Relaxed structures from a DFT study of interstitial H in amorphous In-Ti oxide (In:Ti = 5:1)

They can include metastable forms and reference structures, such as a clean host or a free molecule. Learned potentials proposed many of the starting structures, and made any amorphous part.

A periodic cell (HIn50O95Ti10, charge +1), relaxed in r2SCAN:
156
Lattice="12.7301 0 0 0 12.7301 0 0 0 12.7301" pbc="T T T"
In 0.975 2.418 0.196
O 4.177 3.708 0.273
In 2.709 8.579 0.411
O 4.914 8.875 0.506
O 12.484 6.267 0.616
O 8.557 11.225 0.738
O 5.704 11.373 0.829
Ti 7.124 12.405 0.817
O 0.016 0.747 0.938
O 10.274 3.988 1.094
In 6.698 7.923 1.061
In 12.089 8.212 1.056
O 6.19 1.599 1.237
O 8.379 6.531 1.2
In 4.087 1.92 1.304
O 2.834 6.509 1.336
In 4.744 5.359 1.446
O 0.837 3.853 1.722
In 8.383 4.49 1.799
O 10.371 0.377 1.852
In 10.336 10.932 1.913
O 3.401 0.104 2.043
In 11.781 4.939 2.021
In 4.048 10.87 2.042
O 6.349 4.225 2.338
O 10.669 8.929 2.321
O 2.586 9.486 2.337
O 7.815 9.1 2.373
Ti 12.195 0.381 2.707
O 7.516 12.709 2.704
O 8.672 2.498 2.833
O 5.807 6.992 2.777
O 12.393 11.336 2.851
In 9.078 7.56 2.989
O 0.601 7.893 3.139
O 3.018 2.671 3.207
O 10.767 6.24 3.289
In 6.668 2.181 3.408
In 2.445 6.644 3.434
Ti 9.201 0.849 3.49
H 11.018 2.885 3.533
O 0.772 1.247 3.647
O 4.154 5.251 3.609
O 5.281 10.332 3.59
In 7.324 10.763 3.597
In 1.077 9.934 3.724
In 1.01 3.336 3.828
O 11.476 3.684 3.841
O 8.242 5.544 3.813
In 2.811 0.644 3.936
O 9.423 11.284 3.874
Ti 6.324 5.479 4.052
O 10.958 1.037 4.22
In 5.306 8.409 4.427
O 5.044 1.376 4.463
O 1.151 5.334 4.455
In 11.887 7.487 4.6
O 2.224 11.452 4.679
In 4.181 3.481 4.79
O 3.248 8.028 4.767
O 6.24 3.833 4.898
O 8.281 1.149 5.03
In 9.899 5.03 5.024
O 9.718 7.991 5.088
O 7.253 9.27 5.119
O 12.265 9.514 5.255
O 6.063 6.649 5.434
In 10.186 10.082 5.41
O 3.005 0.934 6.032
O 6.543 11.72 6.05
In 11.317 1.984 6.098
O 0.435 3.018 6.103
O 11.476 6.055 6.067
In 5.004 0.334 6.361
O 3.038 3.87 6.437
O 10.042 3.567 6.454
In 0.658 5.231 6.531
Ti 2.156 11.676 6.561
Ti 6.779 9.95 6.733
O 8.479 5.831 6.823
In 3.066 8.048 6.82
O 5.08 9.17 6.778
In 8.197 0.263 6.866
O 8.929 10.982 6.854
O 1.768 9.966 6.976
Ti 9.43 7.583 7.118
O 0.841 0.02 7.204
O 1.071 7.273 7.201
O 10.61 8.978 7.324
In 1.998 2.171 7.412
O 10.306 0.822 7.486
O 4.18 6.313 7.508
In 6.423 6.33 7.482
O 7.781 8.339 7.635
In 12.676 9.145 7.635
O 3.758 11.726 7.552
O 6.282 1.258 7.74
O 5.693 4.304 7.877
Ti 3.664 4.654 8.124
In 9.552 4.637 8.233
O 1.619 4.883 8.424
O 10.192 6.679 8.559
O 6.434 10.509 8.638
Ti 6.301 2.839 8.718
In 9.932 11.174 8.719
O 3.639 2.75 8.798
In 4.288 10.113 8.809
O 8.098 3.138 8.919
O 3.051 8.433 8.888
O 11.965 10.806 8.854
O 8.359 12.715 9.031
In 0.027 0.037 9.145
O 0.803 1.98 9.104
In 9.688 1.652 9.453
O 10.821 3.513 9.459
In 1.566 6.98 9.461
O 6.639 6.713 9.645
O 12.713 8.401 9.679
In 7.262 8.822 9.803
O 9.181 9.715 9.931
In 0.189 3.746 9.979
O 3.883 5.112 9.974
In 6.614 12.168 9.996
O 10.962 0.164 10.21
In 11.126 7.076 10.424
O 5.765 2.627 10.493
O 5.1 8.911 10.517
O 4.548 11.629 10.462
O 0.1 5.789 10.57
In 4.685 6.862 10.723
O 1.034 11.736 10.677
In 3.706 3.197 10.937
O 9.685 5.644 10.955
In 12.449 10.079 11.102
O 2.631 7.161 11.425
O 6.92 10.57 11.371
O 1.742 3.848 11.534
In 2.785 12.258 11.513
O 9.282 1.879 11.614
O 11.991 2.615 11.74
In 7.799 6.123 11.674
O 7.018 0.384 11.819
In 10.171 3.797 11.771
O 7.799 8.211 11.857
O 10.922 8.53 11.924
Ti 5.209 10.193 11.937
In 9.193 9.847 11.991
In 7.092 2.392 12.107
O 2.885 1.463 12.198
In 10.962 0.598 12.326
O 7.919 4.174 12.419
In 1.528 5.677 12.498
O 5.747 6.3 12.491
O 11.021 11.147 12.461
O 3.364 10.633 12.583
O 0.784 9.195 12.701

A periodic cell (HIn50O95Ti10, charge +1), relaxed in HSE06:
156
Lattice="12.7301 0 0 0 12.7301 0 0 0 12.7301" pbc="T T T"
In 0.96 2.428 0.194
O 4.182 3.686 0.286
In 2.705 8.587 0.424
O 4.914 8.875 0.515
O 12.52 6.266 0.632
O 8.544 11.179 0.741
O 5.688 11.381 0.823
Ti 7.123 12.374 0.82
O 12.7 0.774 0.925
In 12.076 8.202 1.005
O 10.262 4.006 1.097
In 6.686 7.911 1.071
O 6.18 1.581 1.233
O 8.367 6.513 1.203
In 4.083 1.9 1.308
O 2.839 6.512 1.337
In 4.744 5.343 1.449
O 0.808 3.828 1.733
In 8.375 4.473 1.8
O 10.353 0.361 1.851
In 10.338 10.933 1.902
In 11.778 4.938 2.01
O 3.422 0.103 2.085
In 4.054 10.873 2.057
O 10.662 8.923 2.249
O 6.355 4.221 2.34
O 2.563 9.527 2.325
O 7.811 9.05 2.389
Ti 12.172 0.396 2.691
O 7.521 12.675 2.686
O 8.644 2.467 2.825
O 5.817 6.979 2.784
O 12.383 11.364 2.827
In 9.098 7.544 2.973
O 3.013 2.663 3.227
O 0.627 7.9 3.186
O 10.791 6.26 3.277
In 6.654 2.181 3.413
In 2.459 6.646 3.439
Ti 9.185 0.837 3.478
H 11.029 2.893 3.549
O 0.756 1.248 3.617
O 4.171 5.245 3.595
O 5.309 10.3 3.566
In 7.347 10.728 3.565
In 1.049 9.959 3.708
In 1.005 3.33 3.82
O 11.476 3.704 3.833
O 8.255 5.535 3.805
O 9.43 11.256 3.86
In 2.786 0.648 3.951
Ti 6.332 5.476 4.044
O 10.943 1.071 4.194
In 5.34 8.398 4.435
O 5.05 1.392 4.483
O 1.224 5.3 4.468
In 11.888 7.511 4.608
O 2.195 11.46 4.684
In 4.177 3.491 4.788
O 3.301 7.995 4.772
O 6.232 3.845 4.883
O 8.279 1.103 5.011
In 9.919 5.066 5.007
O 9.714 7.982 5.088
O 7.258 9.313 5.141
O 12.231 9.537 5.223
O 6.087 6.635 5.431
In 10.169 10.075 5.419
O 3 0.92 6.041
O 11.517 6.047 6.035
In 11.295 2.015 6.078
O 0.429 3.014 6.098
O 6.528 11.729 6.142
In 5 0.355 6.379
O 10.035 3.601 6.42
O 3.075 3.835 6.461
In 0.684 5.24 6.516
Ti 2.158 11.664 6.564
O 8.475 5.857 6.834
In 3.069 8.043 6.811
O 5.095 9.166 6.782
Ti 6.757 9.957 6.753
In 8.198 0.271 6.869
O 8.978 11.015 6.865
O 1.738 9.968 6.951
Ti 9.406 7.595 7.128
O 1.077 7.284 7.192
O 0.871 12.728 7.241
O 10.622 8.947 7.316
In 1.987 2.168 7.41
O 10.276 0.885 7.472
O 4.166 6.298 7.51
In 6.404 6.314 7.484
O 3.754 11.704 7.54
O 7.793 8.368 7.639
In 12.672 9.149 7.641
O 6.285 1.318 7.709
O 5.69 4.301 7.913
Ti 3.652 4.648 8.142
In 9.555 4.636 8.201
O 1.639 4.912 8.404
O 10.163 6.673 8.565
Ti 6.326 2.849 8.727
O 6.426 10.486 8.667
In 9.926 11.193 8.738
O 3.585 2.767 8.832
In 4.289 10.117 8.82
O 8.108 3.157 8.915
O 3.037 8.465 8.857
O 11.949 10.805 8.874
O 8.346 0.004 9.033
O 0.76 1.998 9.074
In 0.038 0.034 9.154
In 9.695 1.672 9.443
In 1.583 6.999 9.446
O 10.812 3.54 9.452
O 6.624 6.735 9.629
O 12.723 8.398 9.669
In 7.248 8.81 9.818
O 9.132 9.765 9.945
In 0.183 3.746 9.987
O 3.895 5.113 9.987
In 6.644 12.127 10.032
O 10.967 0.186 10.19
In 11.142 7.058 10.396
O 5.772 2.608 10.491
O 0.123 5.793 10.548
O 5.072 8.902 10.537
O 4.552 11.627 10.468
In 4.706 6.846 10.742
O 1.041 11.739 10.68
In 3.711 3.203 10.949
O 9.718 5.661 11.023
In 12.455 10.077 11.09
O 2.644 7.171 11.419
O 6.888 10.545 11.399
O 1.745 3.856 11.549
In 2.792 12.253 11.512
O 9.3 1.881 11.604
O 11.994 2.643 11.728
In 7.835 6.122 11.728
O 7.065 0.367 11.837
In 10.166 3.793 11.777
O 7.802 8.202 11.864
O 10.931 8.528 11.877
Ti 5.187 10.178 11.943
In 9.201 9.827 11.993
In 7.086 2.374 12.11
O 2.866 1.45 12.214
In 10.955 0.592 12.306
O 7.913 4.152 12.419
O 11.012 11.148 12.439
In 1.54 5.699 12.471
O 5.758 6.289 12.504
O 3.363 10.632 12.582
O 0.783 9.178 12.682

A periodic cell (HIn50O95Ti10, charge -1), relaxed in r2SCAN:
156
Lattice="12.7301 0 0 0 12.7301 0 0 0 12.7301" pbc="T T T"
In 0.954 2.396 0.072
O 4.133 3.656 0.285
In 2.592 8.52 0.469
O 4.834 8.864 0.646
O 12.593 6.327 0.703
O 12.63 0.862 0.924
O 10.263 4.061 0.948
In 11.852 8.217 0.859
O 8.495 11.148 0.918
O 5.561 11.407 0.935
Ti 7.092 12.297 0.857
In 6.63 7.847 1.017
O 8.296 6.484 1.144
O 6.119 1.547 1.238
In 4.026 1.838 1.327
In 4.78 5.28 1.432
O 9.91 8.893 1.392
O 0.954 3.908 1.537
O 2.872 6.476 1.476
In 8.388 4.462 1.74
O 10.283 0.368 1.847
In 11.793 4.888 1.941
In 10.459 10.861 1.97
O 3.283 0.011 2.071
In 3.962 10.767 2.165
O 6.381 4.128 2.315
O 2.456 9.369 2.436
Ti 12.101 0.572 2.73
O 5.782 6.801 2.693
O 7.413 8.883 2.698
O 7.481 12.714 2.739
O 8.657 2.498 2.762
O 12.081 8.96 2.818
In 9.041 7.548 2.904
O 12.358 11.569 2.884
O 10.821 6.377 3.109
O 3.026 2.614 3.172
Ti 9.197 0.895 3.437
In 6.656 2.111 3.39
In 2.719 6.584 3.607
O 0.755 1.293 3.687
In 1.011 3.365 3.718
O 11.643 3.737 3.698
O 4.284 5.116 3.659
In 0.907 10.056 3.681
O 5.259 10.391 3.712
In 7.327 10.809 3.691
O 8.338 5.476 3.762
O 9.452 11.148 3.863
In 2.753 0.605 3.962
Ti 6.396 5.363 4.05
H 1.085 7.62 4.126
In 5.596 8.36 4.245
O 10.9 0.997 4.257
O 5.014 1.308 4.453
O 1.497 5.176 4.539
In 11.948 7.608 4.482
In 10.183 4.942 4.733
O 2.182 11.399 4.717
In 4.198 3.375 4.798
O 3.601 7.99 4.818
O 6.285 3.738 4.903
O 8.238 1.133 4.989
O 9.758 8.03 5.036
O 7.301 9.319 5.249
O 6.2 6.613 5.367
O 12.307 9.626 5.443
In 10.213 10.11 5.51
O 11.595 6.071 5.865
In 11.285 2.06 6.028
O 2.995 0.847 6.056
O 6.568 11.703 6.112
O 0.415 3.011 6.19
O 10.003 3.645 6.314
In 5.009 0.289 6.364
O 3.12 3.707 6.48
In 0.7 5.233 6.486
Ti 2.194 11.601 6.608
In 3.168 8.01 6.841
In 8.202 0.306 6.864
O 8.367 5.897 6.941
Ti 6.786 9.933 6.857
O 8.98 11.047 6.923
Ti 9.405 7.57 7.026
O 5.14 9.112 7.017
O 1.913 9.89 7.142
O 1.171 7.237 7.205
O 0.87 12.644 7.248
In 1.982 2.111 7.419
O 4.189 6.2 7.396
O 10.581 8.945 7.384
O 10.275 0.922 7.454
In 6.365 6.328 7.473
O 6.293 1.32 7.639
In 12.699 9.104 7.594
O 3.799 11.697 7.606
O 7.852 8.412 7.711
O 5.704 4.273 7.921
Ti 3.676 4.572 8.119
In 9.525 4.618 8.13
O 10.348 6.59 8.349
O 1.635 4.82 8.394
Ti 6.311 2.802 8.726
O 3.645 2.691 8.833
O 6.443 10.54 8.762
In 9.904 11.187 8.815
O 8.099 3.135 8.904
In 4.285 10.076 8.896
O 11.946 10.766 8.878
O 8.312 0.036 9.046
O 3.232 8.2 9.001
O 0.824 1.918 9.131
In 0.012 0.003 9.156
In 9.684 1.661 9.431
O 10.813 3.511 9.368
In 1.577 6.882 9.479
O 6.563 6.752 9.621
O 0.072 8.361 9.592
In 0.19 3.729 9.91
In 7.245 8.826 9.862
O 3.882 5.093 9.95
O 9.039 9.887 10.1
In 6.664 12.11 10.132
O 10.925 0.134 10.191
In 11.131 7.019 10.223
O 5.773 2.531 10.513
O 0.042 5.736 10.514
O 5.107 8.947 10.633
O 4.526 11.612 10.558
In 4.583 6.912 10.654
O 1.024 11.716 10.681
O 9.592 5.656 10.797
In 3.726 3.175 10.936
In 12.441 10.038 11.023
O 1.76 3.84 11.456
O 2.58 7.067 11.525
O 9.289 1.895 11.589
O 11.973 2.638 11.635
In 10.153 3.829 11.642
In 7.71 6.083 11.591
O 10.948 8.511 11.626
O 6.85 10.592 11.615
In 2.749 12.205 11.579
O 7.137 0.354 11.895
O 7.744 8.166 11.856
Ti 5.136 10.198 12.072
O 2.858 1.422 12.212
In 7.072 2.354 12.158
In 9.203 9.724 12.182
In 10.889 0.572 12.329
O 7.88 4.155 12.357
O 5.672 6.271 12.424
O 11.007 11.137 12.498
In 1.607 5.54 12.676
O 0.712 9.184 12.66
O 3.26 10.578 12.674

A periodic cell (HIn50O95Ti10, charge -1), relaxed in HSE06:
156
Lattice="12.7301 0 0 0 12.7301 0 0 0 12.7301" pbc="T T T"
In 0.936 2.41 0.069
O 4.142 3.646 0.298
In 2.605 8.537 0.476
O 4.84 8.869 0.633
O 12.587 6.325 0.665
In 11.885 8.228 0.846
O 12.574 0.902 0.917
O 8.474 11.134 0.892
O 5.57 11.407 0.921
Ti 7.088 12.294 0.861
O 10.248 4.061 0.956
In 6.622 7.848 1.027
O 8.285 6.474 1.144
O 6.111 1.545 1.249
In 4.021 1.833 1.336
In 4.79 5.278 1.436
O 9.956 8.902 1.387
O 0.942 3.917 1.529
O 2.878 6.475 1.482
In 8.381 4.452 1.742
O 10.261 0.361 1.858
In 11.784 4.904 1.909
In 10.435 10.88 1.945
O 3.32 0.018 2.118
In 3.979 10.78 2.162
O 6.389 4.136 2.316
O 2.457 9.415 2.422
Ti 12.073 0.576 2.718
O 5.79 6.811 2.704
O 7.461 8.858 2.678
O 7.486 12.686 2.732
O 8.629 2.477 2.773
O 12.151 8.921 2.805
In 9.06 7.534 2.882
O 12.332 11.579 2.858
O 10.828 6.392 3.094
O 3.03 2.608 3.18
Ti 9.177 0.892 3.439
In 6.641 2.111 3.407
O 0.744 1.299 3.639
O 4.306 5.115 3.642
In 2.725 6.557 3.614
In 7.355 10.757 3.633
In 1.006 3.366 3.681
O 11.664 3.783 3.674
In 0.9 10.088 3.66
O 5.293 10.35 3.669
O 8.348 5.471 3.755
O 9.461 11.105 3.849
In 2.733 0.616 3.981
Ti 6.405 5.365 4.043
H 1.092 7.53 4.099
O 10.889 1.033 4.236
In 5.59 8.346 4.272
O 5.017 1.331 4.492
In 11.952 7.618 4.477
O 1.601 5.095 4.582
In 10.209 4.969 4.709
O 2.148 11.417 4.722
In 4.189 3.397 4.796
O 3.604 7.961 4.826
O 6.279 3.752 4.887
O 8.231 1.095 4.984
O 9.751 8.009 5.056
O 7.277 9.351 5.25
O 6.204 6.593 5.368
O 12.295 9.61 5.42
In 10.207 10.087 5.508
O 11.642 6.06 5.83
In 11.266 2.084 6.019
O 2.982 0.83 6.069
O 0.399 3.001 6.202
O 6.544 11.712 6.215
O 10.005 3.683 6.281
In 4.998 0.314 6.401
O 3.176 3.653 6.515
In 0.721 5.229 6.473
Ti 2.187 11.592 6.612
In 3.161 7.997 6.84
In 8.202 0.301 6.871
Ti 6.757 9.937 6.863
O 9.04 11.079 6.916
O 8.343 5.922 6.981
Ti 9.378 7.588 7.049
O 5.138 9.112 7.008
O 1.887 9.886 7.104
O 1.172 7.232 7.204
O 0.882 12.618 7.278
O 10.236 0.985 7.439
In 1.966 2.11 7.421
O 4.175 6.181 7.406
O 10.591 8.927 7.379
In 6.337 6.29 7.483
In 12.696 9.099 7.587
O 3.782 11.677 7.604
O 6.287 1.343 7.66
O 7.867 8.458 7.711
O 5.695 4.26 7.959
Ti 3.656 4.558 8.141
In 9.527 4.617 8.1
O 1.657 4.824 8.368
O 10.313 6.593 8.363
Ti 6.332 2.809 8.747
O 6.431 10.513 8.78
In 9.901 11.175 8.824
O 3.59 2.706 8.879
O 8.106 3.146 8.901
In 4.285 10.073 8.897
O 11.935 10.764 8.895
O 3.214 8.227 8.976
O 8.316 0.031 9.051
O 0.783 1.929 9.108
In 0.02 12.726 9.168
In 9.688 1.671 9.423
O 10.795 3.532 9.366
In 1.589 6.902 9.468
O 6.558 6.771 9.621
O 0.078 8.364 9.579
In 0.183 3.731 9.912
In 7.234 8.821 9.877
O 3.886 5.104 9.962
O 9.012 9.908 10.115
In 6.689 12.083 10.141
O 10.934 0.156 10.176
In 11.145 7.01 10.216
O 5.773 2.544 10.518
O 0.061 5.743 10.453
O 5.076 8.937 10.641
O 4.526 11.609 10.553
In 4.602 6.899 10.68
O 1.03 11.719 10.687
O 9.625 5.677 10.876
In 3.724 3.197 10.955
In 12.458 10.029 11.008
O 1.759 3.855 11.473
O 2.593 7.076 11.533
O 9.301 1.889 11.584
O 11.977 2.684 11.626
In 7.741 6.089 11.637
O 10.97 8.516 11.608
O 6.822 10.574 11.602
In 2.759 12.21 11.566
In 10.144 3.823 11.65
O 7.133 0.349 11.904
O 7.745 8.169 11.869
Ti 5.125 10.195 12.06
O 2.831 1.414 12.239
In 7.056 2.345 12.163
In 9.224 9.703 12.179
In 10.874 0.563 12.312
O 7.873 4.138 12.359
O 5.687 6.266 12.439
O 10.997 11.147 12.489
O 0.731 9.179 12.636
In 1.62 5.557 12.678
O 3.271 10.595 12.671

A periodic cell (HIn50O95Ti10, charge +1), relaxed in r2SCAN:
156
Lattice="12.7301 0 0 0 12.7301 0 0 0 12.7301" pbc="T T T"
O 0.75 9.155 0.015
In 0.986 2.416 0.209
O 4.232 3.696 0.284
In 2.696 8.58 0.424
O 4.906 8.895 0.513
O 12.436 6.176 0.662
O 8.569 11.228 0.75
O 5.71 11.387 0.847
Ti 7.134 12.414 0.834
O 12.716 0.752 0.932
O 10.193 4.034 1.043
In 6.689 7.928 1.037
In 12.064 8.121 1.084
O 8.385 6.597 1.171
O 6.255 1.612 1.283
O 2.826 6.503 1.345
In 4.128 1.936 1.357
In 4.748 5.368 1.45
O 0.831 3.819 1.748
In 8.32 4.583 1.707
In 10.4 10.906 1.83
O 10.361 0.361 1.892
In 4.036 10.882 2.039
O 3.407 0.117 2.055
In 11.732 4.81 2.078
O 6.371 4.208 2.348
O 10.673 8.933 2.336
O 2.593 9.486 2.34
O 7.803 9.104 2.359
Ti 12.2 0.371 2.707
O 7.51 12.69 2.737
O 8.806 2.451 2.775
O 5.829 6.976 2.764
O 12.412 11.323 2.797
In 9.068 7.57 2.997
H 9.639 2.852 3.115
O 0.609 7.889 3.132
O 2.978 2.669 3.227
O 10.787 6.274 3.246
In 2.44 6.615 3.443
In 6.77 2.145 3.487
Ti 9.297 0.522 3.591
O 4.174 5.243 3.602
O 5.238 10.31 3.6
In 7.269 10.729 3.576
O 0.745 1.227 3.673
In 1.084 9.93 3.712
O 8.275 5.527 3.805
In 2.791 0.65 3.944
In 0.896 3.327 3.871
O 11.376 3.575 3.865
O 9.404 11.262 3.854
Ti 6.36 5.459 4.058
O 10.962 0.748 4.343
In 5.286 8.379 4.417
O 5.06 1.381 4.452
O 1.169 5.326 4.491
In 11.889 7.506 4.586
O 2.215 11.448 4.685
In 4.176 3.473 4.775
O 3.234 8.009 4.778
O 6.256 3.819 4.904
In 10.031 4.979 4.92
O 8.281 1.191 4.97
O 9.717 8.024 5.078
O 7.23 9.267 5.112
O 12.28 9.532 5.242
O 6.064 6.642 5.421
In 10.219 10.098 5.432
O 3.01 0.927 6.033
In 11.239 2.092 5.972
O 6.563 11.734 6.034
O 0.41 3.03 6.133
O 11.479 6.085 6.055
In 5.011 0.338 6.347
O 3.049 3.841 6.448
O 9.971 3.637 6.468
In 0.646 5.246 6.548
Ti 2.173 11.665 6.57
Ti 6.764 9.952 6.729
In 3.061 8.039 6.836
O 5.077 9.162 6.79
O 8.967 11.045 6.825
In 8.196 0.31 6.857
O 8.418 5.899 6.912
O 1.783 9.957 7.017
Ti 9.417 7.596 7.097
O 0.889 0.012 7.245
O 1.063 7.283 7.24
O 10.613 9.009 7.319
O 10.25 0.93 7.427
In 1.979 2.155 7.415
O 4.164 6.295 7.492
In 6.383 6.327 7.481
O 3.781 11.723 7.546
O 7.798 8.415 7.632
O 6.304 1.288 7.698
In 12.67 9.154 7.659
O 5.678 4.301 7.892
Ti 3.651 4.63 8.129
In 9.542 4.694 8.254
O 1.605 4.882 8.435
O 10.244 6.723 8.526
O 6.42 10.541 8.633
Ti 6.307 2.843 8.72
In 9.934 11.192 8.712
O 3.621 2.75 8.815
In 4.28 10.119 8.819
O 8.091 3.172 8.937
O 3.089 8.393 8.918
O 11.966 10.822 8.865
O 8.358 0 9.032
O 0.824 1.978 9.14
In 0.048 0.038 9.166
In 9.691 1.686 9.41
O 10.825 3.546 9.463
In 1.549 6.977 9.476
O 6.604 6.748 9.629
O 12.715 8.42 9.708
In 7.252 8.856 9.781
O 9.18 9.734 9.925
In 0.197 3.753 9.986
O 3.878 5.117 9.979
In 6.617 12.186 10.005
O 10.96 0.202 10.177
In 11.107 7.101 10.421
O 5.759 2.593 10.489
O 5.096 8.941 10.53
O 4.546 11.648 10.474
O 0.078 5.799 10.586
In 4.636 6.896 10.702
O 1.031 11.738 10.716
O 9.634 5.663 10.873
In 3.713 3.205 10.955
In 12.454 10.074 11.14
O 2.599 7.166 11.443
O 6.921 10.588 11.378
In 2.789 12.282 11.53
O 9.278 1.906 11.596
O 1.748 3.859 11.553
In 7.735 6.143 11.572
In 10.159 3.833 11.724
O 7.021 0.39 11.84
O 11.988 2.642 11.757
O 7.778 8.22 11.822
O 10.9 8.532 11.949
Ti 5.204 10.213 11.946
In 9.166 9.852 11.979
In 7.094 2.398 12.107
O 2.898 1.477 12.233
In 10.965 0.642 12.288
O 7.867 4.215 12.352
O 11.012 11.183 12.428
In 1.492 5.679 12.523
O 5.719 6.321 12.473
O 3.353 10.643 12.59

A periodic cell (HIn50O95Ti10, charge +1), relaxed in HSE06:
156
Lattice="12.7301 0 0 0 12.7301 0 0 0 12.7301" pbc="T T T"
O 0.751 9.146 0.001
In 0.972 2.424 0.2
O 4.232 3.676 0.301
In 2.692 8.586 0.439
O 4.907 8.889 0.519
O 12.473 6.185 0.657
O 8.556 11.183 0.749
O 5.694 11.391 0.838
Ti 7.132 12.382 0.838
O 12.662 0.789 0.919
O 10.181 4.043 1.046
In 6.682 7.917 1.049
In 12.057 8.117 1.044
O 8.378 6.59 1.168
O 6.248 1.594 1.281
O 2.835 6.506 1.347
In 4.127 1.917 1.366
In 4.752 5.348 1.461
O 0.821 3.81 1.737
In 8.313 4.585 1.694
In 10.402 10.914 1.814
O 10.339 0.341 1.9
In 11.736 4.818 2.046
O 3.43 0.113 2.096
In 4.045 10.882 2.056
O 10.665 8.935 2.267
O 2.572 9.524 2.331
O 6.387 4.205 2.351
O 7.8 9.06 2.38
Ti 12.172 0.39 2.694
O 7.51 12.651 2.722
O 8.789 2.41 2.775
O 5.847 6.961 2.775
O 12.404 11.356 2.773
In 9.088 7.558 2.984
H 9.61 2.828 3.1
O 2.982 2.66 3.241
O 10.815 6.301 3.219
O 0.632 7.897 3.168
In 2.455 6.619 3.447
In 6.768 2.142 3.502
Ti 9.284 0.494 3.595
O 0.731 1.235 3.636
O 4.195 5.234 3.59
O 5.264 10.271 3.578
In 7.288 10.694 3.555
In 1.054 9.959 3.692
In 0.894 3.329 3.849
O 11.403 3.608 3.826
O 8.296 5.521 3.797
O 9.412 11.252 3.854
In 2.764 0.657 3.956
Ti 6.377 5.455 4.054
O 10.944 0.792 4.322
In 5.321 8.361 4.427
O 5.069 1.396 4.478
O 1.253 5.29 4.5
In 11.886 7.536 4.587
O 2.186 11.459 4.684
In 4.178 3.481 4.774
O 3.288 7.972 4.787
O 6.256 3.827 4.889
In 10.084 4.992 4.865
O 8.26 1.143 4.957
O 9.71 8.015 5.083
O 7.233 9.307 5.139
O 12.242 9.556 5.195
O 6.085 6.619 5.425
In 10.203 10.09 5.447
O 3.003 0.914 6.041
In 11.232 2.11 5.967
O 11.53 6.07 6.007
O 0.406 3.028 6.118
O 6.547 11.738 6.128
In 5.003 0.353 6.365
O 9.973 3.67 6.412
O 3.093 3.808 6.472
In 0.679 5.255 6.527
Ti 2.166 11.654 6.566
In 3.061 8.035 6.83
O 5.086 9.154 6.798
Ti 6.733 9.954 6.754
O 9.032 11.09 6.842
In 8.192 0.316 6.867
O 8.386 5.93 6.956
O 1.739 9.96 6.971
Ti 9.385 7.611 7.113
O 1.069 7.288 7.239
O 10.63 8.972 7.309
O 0.904 12.724 7.269
O 10.215 0.997 7.418
In 1.966 2.155 7.407
O 4.15 6.286 7.517
In 6.351 6.292 7.495
O 3.766 11.697 7.531
O 7.816 8.461 7.646
O 6.298 1.332 7.682
In 12.668 9.154 7.675
O 5.666 4.286 7.93
Ti 3.629 4.619 8.155
In 9.548 4.686 8.2
O 1.625 4.9 8.412
O 10.221 6.712 8.527
Ti 6.331 2.846 8.732
O 6.402 10.522 8.664
In 9.929 11.218 8.741
In 4.273 10.128 8.835
O 3.56 2.768 8.854
O 8.1 3.187 8.925
O 3.048 8.451 8.884
O 11.952 10.818 8.888
O 8.342 0.021 9.039
O 0.768 1.996 9.097
In 0.058 0.032 9.171
In 9.694 1.708 9.402
O 10.81 3.576 9.453
In 1.568 6.999 9.467
O 6.604 6.758 9.639
O 12.724 8.418 9.706
In 7.235 8.851 9.8
O 9.129 9.79 9.94
In 0.192 3.756 9.986
O 3.892 5.115 9.999
In 6.64 12.152 10.04
O 10.962 0.222 10.152
In 11.129 7.082 10.396
O 5.768 2.573 10.489
O 5.064 8.924 10.545
O 4.544 11.646 10.483
O 0.106 5.802 10.558
In 4.662 6.873 10.741
O 1.034 11.746 10.721
In 3.719 3.208 10.972
O 9.674 5.69 10.957
In 12.459 10.075 11.133
O 2.615 7.172 11.441
O 6.882 10.564 11.401
In 2.793 12.275 11.536
O 9.296 1.91 11.586
O 1.752 3.862 11.559
In 7.764 6.147 11.599
O 11.99 2.666 11.738
In 10.156 3.832 11.726
O 7.779 8.217 11.83
O 7.067 0.373 11.859
O 10.913 8.535 11.905
In 9.177 9.83 11.983
Ti 5.18 10.194 11.951
In 7.092 2.381 12.115
In 10.961 0.641 12.261
O 2.878 1.463 12.25
O 7.86 4.199 12.342
O 11.007 11.19 12.41
In 1.513 5.69 12.503
O 5.734 6.306 12.497
O 3.352 10.639 12.592
